DFT results

We ran HSE06-D3(BJ)//r²SCAN+rVV10 on the ligand transfer F* + B(NMe2)3 → NMe2* + BF(NMe2)2, which hands NMe2 to a top Ga atom (originally bonded to 3 F and 2 O) on fluorinated β-Ga2O3(010), θ(F) = 11.6 nm⁻² (1.37 nm² supercell) (remark: not checked against measurements; the surface is metastable, as it has a lower form) and found that its E(most strongly bound state found) − E(separated reactants) is -2.13 eV and its ΔE_reaction, most strongly bound state found to noninteracting products is 0.96 eV. We ran RPBE//r²SCAN+rVV10 on the ligand transfer F* + NbCl5 → Cl* + NbFCl4, which hands Cl to a top Hf atom (originally bonded to 5 F and 3 O) on fluorinated m-HfO2(-111), F areal density 18.3 × 10¹⁴ cm⁻² (1.31 nm² supercell) (remark: not checked against measurements; the starting site has a lower form; the surface is metastable, as it has a lower form) and found that its E(most strongly bound state found) − E(separated reactants) is 0.14 eV. When the ligand transfer F* + Al(CH3)3 → CH3* + AlF(CH3)2, which hands CH3 to a top Hf atom (originally bonded to 6 F) on amorphous HfOF2 model (1.39 nm² supercell) is calculated with ωB97M-V//r²SCAN+rVV10 (remark: not checked against measurements; one site of one small amorphous model), the E(most strongly bound state found) − E(separated reactants) is -2.19 eV and the ΔE_reaction, most strongly bound state found to noninteracting products is 2.38 eV. When the ligand transfer F* + HCl → Cl* + HF, which hands Cl to a top In atom (originally bonded to 6 F) on InF3(01-12) surface (1.17 nm² supercell) is calculated with r²SCAN+rVV10 (remark: not checked against measurements), the E(most strongly bound state found) − E(separated reactants) is -1.48 eV and the ΔE_reaction, most strongly bound state found to noninteracting products is 1.16 eV.